First-principles data

Q: What does r2SCAN meta-GGA give for Al2WVNb2 (C2/m)?
A: The theoretical band-gap energy is 0.00 eV.

Task: estimate the OFR2 result for Nb3TaCN (Cm) (remark: doubtful: it includes the strain energy of another functional's geometry).
Answer: enthalpy of formation -0.71 eV per atom

Q: What does TM give for Pd2SrRaO6 (P3m1)?
A: The enthalpy of formation is -1.56 eV per atom.

Q: What does AM05 give for Mg2AlGa3O8 (R-3m) (+4.5% shear strain between [11-20] and [1-100])?
A: The energy relative to the unstrained structure is 6.126 meV per atom and the tangential stress is 4.248 GPa.

Task: estimate the r2SCAN meta-GGA result for Li3BrICl (Cc) (under biaxial strain of -1.5% in the (100) plane).
Answer: static εr 4.8

Q: What does DFT (PBEsol) give for ZnCd3Se3Te (Cm) (+1.5% [100] uniaxial strain, lateral dimensions fixed)?
A: The energy relative to the unstrained structure is 1.514 meV per atom and the uniaxial normal stress (compression negative) is 1.145 GPa.

Task: estimate the MS1 result for SrRbCsSe2O8 (R3m).
Answer: conduction-band effective mass 0.54 m₀

Task: estimate the DFT (PBEsol) result for thallium aluminum molybdate (P-3m1) (remark: doubtful: two programs disagree under PBEsol).
Answer: optical anisotropy Δn (ne − no) -0.065

Q: What does r2SCAN meta-GGA give for Co2AgTa (P4/mmm) (in the TaAgAl2 lattice)?
A: The ρλ perpendicular to the c-axis is 6.893 10⁻¹⁶ Ω m² and the ρ × λ parallel to the c axis is 12.56 10⁻¹⁶ Ω m².

Task: estimate the r2SCAN meta-GGA result for TiCu4Se4 (I-42m).
Answer: V/N 19.7 Å^3/atom

Task: estimate the PET-MAD-S 1.6 (machine-learned potential) result for LaO2 (Immm).
Answer: direction-averaged lattice contribution to the thermal conductivity at 300 K 10.58 W/m·K and directionally averaged lattice thermal conductivity at 300 K without isotope scattering 10.59 W/m·K

Q: What does HSE06 hybrid DFT give for magnesium sulfide (P6_3mc) (initial symmetry P63mc)?
A: The theoretical Eg^dir is 4.558 eV.